According to rev-vdW-DF2//r2SCAN+rVV10, the reaction [C4H9S]* + Mo(PhEt)2 → [C4H9S]Mo(PhEt)* + PhEt (Mo(PhEt)2 = bis(ethylbenzene)molybdenum) at a full inhibitor layer of butanethiol (bound by BuSH → C4H9S* + ½ H2; 5.9 per nm²), less one molecule per cell, on pristine Mo(110) (1.54 nm² cell) (remark: not checked against measurements; a structure isn't fully relaxed; from a constrained structure, not a true saddle; its electronic state is in doubt) has a transition-state energy (relative to the separated reactants) of 5.16 eV.